Computed values

amorphous Ta₂O₅ surface with an OH density of 4.7 nm⁻², reaction O-H* + MoO2(acac)2 → O-MoO2(acac)* + Hacac (MoO2(acac)2 = bis(acetylacetonato)dioxomolybdenum), 1.27 nm² cell by rev-vdW-DF2//r2SCAN+rVV10 (remark: not checked against measurements; one patch of a glass that a learned potential made; the slab has a lower form) → reaction energy to the adsorbed products, relative to the separated reactants -1.80 eV, net reaction energy with reactants and products at infinite separation -0.85 eV, overall reaction energy, separated reactants to separated products (annealed surface) -1.14 eV, byproduct desorption energy, E_des 0.95 eV
amorphous InGaZnO4 (cooled at 3 K/ps), In atom (bonded to 6 O at 2.06 to 2.30 Å), defect-free, quenched sample 5 by r2SCAN with semicore states (remark: such values missed their lab check, which had only other elements; a learned potential made the glass) → ¹¹⁵In NQCC (C_Q) -169 MHz
the aqueous half-reaction [Fe(C2H9N2)(OH)(H2O)4]³⁺ + e⁻ ⇌ [Fe(C2H8N2)(H2O)4]²⁺ + H2O, ligand, in any protonation state: ethylenediamine by PBE0-D3(BJ)/SMD//B3LYP-D4 with no outer waters and a literature proton hydration energy (remark: the same calculation in ωB97M-V/SMD missed its lab check; the method's mean absolute error on like measurements is 0.38 V) → E° vs SHE 1.11 V
F-43m SiGe with [B_Ge] = 1.5×10²¹ cm⁻³ (6.25% of Ge sites), ordered alloy, periodic array of neutral dopants, at the undoped r2SCAN lattice, no spin-orbit coupling by LAK on r2SCAN geometries (remark: the same calculation in HSE06 missed its lab check) → calculated change in the gap between the host-like VBM and CBM on doping -0.035 eV
bare W(110) surface, reaction MoF6 → MoF5* + F* at a full inhibitor layer of acetic acid (bound by AcOH → C2H3O2* + ½ H2; 7.4 per nm²), less one molecule per cell,, 1.48 nm² cell by rev-vdW-DF2//r2SCAN+rVV10 (remark: not checked against measurements) → apparent activation energy relative to the separated reactants -0.20 eV, inhibitor-induced shift in transition-state energy (inhibited minus uninhibited surface, each at its best site) 2.41 eV
amorphous In-Ga-Zn oxide (In:Ga:Zn = 4:2:3), O atom (bonded to 1 Ga and 2 Zn; 2.53 Å from the defect) at an O vacancy holding one H (charge -1; as H on metal; the missing O was bonded to 2 In and 1 Zn; nearest metals In at 1.7 Å, In at 2.1 Å, Zn at 2.1 Å, In at 3.4 Å and In at 3.5 Å) by r²SCAN (remark: such values missed their lab check; a learned potential made the glass; metals trap two of the electrons, and in HSE06 such forms are almost never as stable as charge +1) → ¹⁷O quadrupolar coupling constant C_Q 4.25 MHz, quadrupolar asymmetry parameter η_Q 0.73
wurtzite GaN, (0001) film at -1% biaxial strain by r2SCAN+rVV10 (remark: this method missed its lab check) → ε_∞ perpendicular to c 5.30, ion-clamped dielectric constant parallel to c 5.55
dissociation step O₂(a) → 2 O(a) over Ru(0001) with an acac surface density of 2.5 nm⁻², 1.59 nm² cell, acac: acetylacetonate by rev-vdW-DF2 (remark: this method missed its lab check on clean surfaces' barriers; the barrier may be far too high, as the top wasn't joined to the reactant; any barrier to entering the layer is left out; no saddle, as the path falls straight to the products) → highest energy on the proposed pathway, relative to the vapour-phase reactant -2.25 eV
NH3 adsorbed on Cu(111) by optB88-vdW//rev-vdW-DF2 (remark: the same calculation in rev-vdW-DF2 missed its lab check) → adsorbate binding energy (negative = attractive) -0.68 eV
H/Ge(001)-(2×1), H-covered everywhere but the reaction site, reaction H2S(g) → SH* + H* (dissociative adsorption) at the two atoms of one dimer (bare Ge and bare Ge), 2.56 nm² cell by r2SCAN+rVV10 (remark: this method missed its lab check on barriers) → surface reaction barrier from the adsorbed reactant, E_act 0.20 eV, TS energy vs. separated reactants -0.47 eV, reverse activation barrier E_a(rev) 1.41 eV
gas-phase reaction RhCp(CO)(SMe2) → RhCp(CO) + Me2S by CCSD(T)//PBE0-D3(BJ) (remark: not checked against measurements; a ground state's spin is unsure) → ΔH_diss(298 K) of the bond 180.1 kJ mol⁻¹
the reaction C6H6* → cyclo[CCHCHCHCHCH]* + H* on Si-terminated C54-TiSi2(111) by RPBE//rev-vdW-DF2 → transition-state energy relative to the gas-phase reactant 1.47 eV
LaSn₂ (space group Cmmm), r2SCAN structure, axes a < c < b by PBEsol → G/A (ballistic) across (111) 0.431 ×10¹⁵ S/m²
antipolar orthorhombic (Pbca) HfO₂ doped with 9.38 cat.% Ti, stress-free, one quasi-random Hf29Ti3O64 cell by r²SCAN (remark: not checked against measurements) → shortest pseudocubic lattice parameter 4.977 Å, intermediate pseudocubic lattice parameter 5.041 Å, pseudocubic long-axis length 5.206 Å
gas-phase reaction e + SiH₃(OH) → SiH₂(OH) + H⁺ + 2e by ωB97M-V//ωB97X-D3(BJ) (remark: not checked against measurements) → thermochemical threshold E_th(0 K) 17.40 eV
gas-phase reaction e + InH₂Br → InHBr + H⁺ + 2e by CCSD(T)//ωB97X-D3(BJ) (remark: not checked against measurements) → thermochemical threshold E_th(0 K) 16.51 eV